Calculated properties

- dehydroxylated α-quartz SiO2(0001) with a siloxane-bridge termination, band of the antisymmetric Si-C stretch of CH3 bonded to Si (mixed with the rock of CH3 bonded to Si; one mode per cell) at the reacting site after the step SiMe3(NMe2) → SiMe3* + NMe2*, computational cell 1.4 nm² in area: rev-vdW-DF2 (remark: such values missed their lab check in r2SCAN+rVV10; the product may have lower forms) vibrational frequency in the harmonic approximation 666 cm^-1